Simulation summary

At the r2SCAN level, a (01-15)-oriented surface of mazorite (Ba3(PO4)2) (outermost layer 3 O, subsurface O, from the bulk band edges) shows an E_vac − E_CBM of 0.5 eV.
According to r2SCAN, the (110) ordered Mg0.5Zn0.5O surface in No. 122 (outermost layer MgZnO2, subsurface MgZnO2, from the bulk band edges) has an E_vac − E_CBM of 3.4 eV.
At the HSE06 level, the (100) V9Te8 surface in No. 1 (outermost layer 2 Te, subsurface V, from the bulk band edges) shows an E_vac − E_CBM of 4.9 eV.
At the HSE06 level, the (101) rutile MnF2 surface in No. 136 (outermost layer F, subsurface Mn, from the bulk band edges) shows an E_vac − E_CBM of 2.3 eV.
According to HSE06, the (100) Ti2Mn2CoIrSi2 surface in No. 115 (outermost layer TiMnCoSi, subsurface TiMnIrSi, from the bulk band edges) has an E_vac − E_CBM of 3.2 eV.
At the r2SCAN level, the (010) PN2H surface in No. 19 (outermost layer N, subsurface H, from the bulk band edges) shows an E_vac − E_CBM of 2.1 eV.
According to r2SCAN, the (110) CaAlTaO5 surface in No. 15 (outermost layer O, subsurface Ca, from the bulk band edges) has an E_vac − E_CBM of 2.4 eV.
At the r2SCAN level, the (110) ordered Ga0.75Al0.25P surface in No. 121 (outermost layer GaAlP2, subsurface Ga2P2, from the bulk band edges) shows an E_vac − E_CBM of 3.7 eV.
At the HSE06 level, a (10-11)-oriented surface of antarcticite (CaCl2·6H2O) (outermost layer H, subsurface H, O and H, from the bulk band edges) shows an E_vac − E_CBM of 1.1 eV.
According to HSE06, the (100) Dy4B4O11F2 surface in No. 15 (outermost layer O, subsurface B2O, from the bulk band edges) (remark: 4f levels left out) has an E_vac − E_CBM of 1.1 eV.
According to HSE06, the (001) surface of LiPrO2 in P21/c (ending in O over LiPrO, from the bulk band edges) (remark: 4f levels left out) has an E_vac − E_CBM of 1.1 eV.
According to HSE06, a (011)-oriented surface of BaMoO3(SeO3) in No. 14 (outermost layer O, subsurface half a layer of O and O, from the bulk band edges) has an E_vac − E_CBM of 3.3 eV.
At the HSE06 level, the (103) AgCuCdGeSe4 surface in No. 82 (outermost layer Se, subsurface Ge, from the bulk band edges) shows an E_vac − E_CBM of 4.9 eV.
At the r2SCAN level, the (11-20) Li4TaNb3O12 surface in No. 146 (outermost layer half a layer of O, subsurface half a layer of O and 2 O, from the bulk band edges) shows an E_vac − E_CBM of 4.5 eV.
At the HSE06 level, the (010) Sr2AgAuO4 surface in No. 12 (outermost layer AgAuO2, subsurface O, from the bulk band edges) shows an E_vac − E_CBM of 4.0 eV.
According to HSE06, the (10-10) La6ZnGe2S14 surface in No. 143 (outermost layer half a layer of Zn, subsurface S, from the bulk band edges) has an E_vac − E_CBM of 2.9 eV.
At the HSE06 level, the (110) weberite-type La3NbO7 surface in No. 62 (outermost layer half a layer of O, subsurface O, O, 2 O, 2 O, 2 La, La2Nb2, 2 La, 2 O, 2 O, O, O, 2 O and O, from the bulk band edges) shows an E_vac − E_CBM of 2.3 eV.
According to HSE06, the (110) Sr2MnTiO6 surface in No. 225 (outermost layer half a layer of O, subsurface Sr2MnTiO2, from the bulk band edges) has an E_vac − E_CBM of 4.5 eV.
According to r2SCAN, the (010) surface of BeSnAsP in Cc (ending in As over Sn, from the bulk band edges) has an E_vac − E_CBM of 4.1 eV.
According to r2SCAN+U, the (100) Ni2SiO4 surface in No. 227 (outermost layer half a layer of Ni2O4, subsurface Si, Ni2O4, Si, Ni2O4, Si, Ni2O4 and Si, from the bulk band edges) has an E_vac − E_CBM of 3.7 eV.
At the r2SCAN+rVV10 level, the (110) C12H12Cl4Cu2N6 surface in No. 15 (outermost layer H, subsurface H (out of CH2), N, H, CH (out of CH2), C and 2 C, from the bulk band edges) shows an E_vac − E_CBM of 4.2 eV.
According to HSE06, the (001) ordered Hf0.875Zr0.125O2 surface in No. 2 (outermost layer 2 O, subsurface 2 Hf, 2 O, 2 O, 2 Hf, 2 O, 2 O and 2 Hf, from the bulk band edges) has an E_vac − E_CBM of 2.0 eV.
At the HSE06 level, the (010) surface of YAl3N4 in Cm (ending in YAl3N4 over YAl3N4, from the bulk band edges) shows an E_vac − E_CBM of 0.8 eV.
According to HSE06, the (11-1) KNdW2O8 surface in No. 12 (outermost layer O, subsurface O, O and WO2, from the bulk band edges) (remark: 4f levels left out) has an E_vac − E_CBM of 2.7 eV.